orthorhombic InPtMg(101) surface (Pnma) by r2SCAN => work function 4.04 eV
rhombohedral GaS (gallium(II) sulfide) (R-3m) by r2SCAN+rVV10 => bulk modulus 36 GPa [expt.: GaS (P63/mmc): bulk modulus 37 GPa]
TiRuO4 (Cmmm), (010) surface by r2SCAN => work function 5.73 eV
rhombohedral Ni7BeC32O32 (R3) by GW (G0W0@r2SCAN) => theoretical band gap 3.81 eV